Computed values

BiSb3S2Te4 (space group P1), Te(Sb)^× center (site 2 of 3), 30 atoms per supercell, pure elements as reference by WC (remark: doubtful: it includes the strain energy of another functional's geometry) -> formation energy 0.83 eV
TaNiSi (space group F-43m), V(Si)^× center, 24 atoms per supercell, pure elements as reference by PBE (remark: doubtful: it includes the strain energy of another functional's geometry) -> formation energy 1.68 eV